According to HSE06 on r²SCAN geometries, a Ga atom (neighbours O at 1.78, 1.89 and 1.90 Å; H at 1.58 Å; nearest metal Zn at 3.07 Å; 1.58 Å from the defect) at an O vacancy holding one H (charge -1; as H on metal; the missing O was bonded to 1 In, 2 Ga and 1 Zn; nearest metals Ga at 1.8 Å, In at 2.5 Å, Ga at 2.5 Å, Zn at 2.7 Å and Zn at 2.9 Å) in low-density amorphous structure of InGaZnO4 at 5.53 grams per cubic centimetre (remark: such values missed their lab check; a learned potential made the glass; it may ionize in a larger cell; metals trap two of the electrons, and in HSE06 such forms are almost never as stable as charge +1; includes a lasting rearrangement of the glass) has a quadrupole coupling C_Q of ⁷¹Ga of -26.7 MHz and a field-gradient asymmetry η of 0.34.